Simulation summary

Formula & Space group & Method & Lowering of the HSE06 energy gap when all spins are set parallel [eV] & HSE06 electronic gap with all magnetic moments aligned parallel [eV] \\
\hline
K$_2$RuO$_4$ & Pnma & HSE & 0.21 & 2.42 \\
Mn$_2$SbO$_2$(AsO$_4$) & Pnma & HSE & 0.38 & 3.14 \\